Simulation summary

When the (110) surface of NiAlP (F-43m) (11.5 Å film) is calculated with DFT-r2SCAN, the surface energy is 1.16 J/m2. When La4OsRhFe2Si8 (Cm) is calculated with DFT-PBEsol, the formation energy is -0.79 eV/atom. We ran DFT-r2SCAN on neutral C$_{i}$ in Zr$_{10}$Si$_7$ (P$\bar{3}$1m, no. 162) (34-site supercell) and found that its largest shift of a host atom is 0.181 Å. When neutral V$_{Se}$ (site 1 of 3) in TiPtSe$_3$Te (P3m1, no. 156) (24-atom supercell, referenced to the pure elements) is calculated with MS-B86bl (remark: doubtful: it includes the strain energy of another functional's geometry), the formation energy is 2.19 eV. We ran DFT-r2SCAN on neutral Sb$_{As}$ (site 5 of 5) in InAl$_5$As$_5$Sb (Cm, no. 8) (36-atom supercell, referenced to the pure elements) and found that its formation energy is 0.78 eV. When the (010) surface plane of PbCuF$_4$ (C2/m, no. 12) (8.6 Å slab) is calculated with DFT-PBEsol, the ionization potential is 7.11 eV. When Se substituting for O (4-fold site) in La2MoO6 (I41/acd) (1 in 24) is calculated with DFT-PBEsol, the substitution energy is 5.08 eV. When the (010) surface plane of HgZn$_2$Te$_3$ (Cc, no. 9) (19.8 Å slab) is calculated with HSEsol, the calculated band gap is 1.59 eV.